{"formula": "GeAsSe", "case": "isolated sheet", "xc": "DFT-PBE", "ionization potential (IP) [eV]": 5.7}
{"formula": "SnS2", "case": "isolated sheet, on the lattice of PtS2", "xc": "HSE06@PBE", "ionization potential (IP) [eV]": 7.1}
{"formula": "ordered InSe0.5S0.5", "case": "isolated sheet, -1.2% biaxial strain in its plane", "xc": "HSE06@PBE", "remark": "doubtful", "ionization potential (IP) [eV]": 6.8}
{"formula": "ZnSnBr6", "case": "sheet", "xc": "PW91", "ionization potential (IP) [eV]": 7.2}
{"formula": "SnMgO2", "case": "sheet, -1% biaxial strain in its plane", "xc": "DFT (r2SCAN)", "ionization potential (IP) [eV]": 5.4}
{"formula": "MoS2", "case": "isolated sheet, on the lattice of MoSe2", "xc": "hybrid DFT (HSE06)", "ionization potential (IP) [eV]": 6.1}
{"formula": "ScTeCl", "case": "isolated sheet, +1% uniaxial strain along a shortest lattice vector", "xc": "PW91", "ionization potential (IP) [eV]": 7.0}
{"formula": "Pt2HfSSe5", "case": "isolated sheet, -1% uniaxial strain along a shortest lattice vector", "xc": "DFT-PBE", "remark": "doubtful", "ionization potential (IP) [eV]": 5.4}
{"formula": "VSn2S4Se2", "case": "isolated sheet", "xc": "DFT (r2SCAN)", "remark": "doubtful", "ionization potential (IP) [eV]": 6.2}
{"formula": "ordered In0.5Ga0.5S", "case": "isolated sheet, on the lattice of InGaSe2", "xc": "DFT-PBEsol", "remark": "doubtful", "ionization potential (IP) [eV]": 6.2}
{"formula": "Sn3PbS2Se2", "case": "sheet", "xc": "DFT-PBE", "remark": "doubtful", "ionization potential (IP) [eV]": 4.3}
{"formula": "ZrSSe", "case": "sheet", "xc": "DFT (r2SCAN)", "remark": "doubtful", "ionization potential (IP) [eV]": 6.3}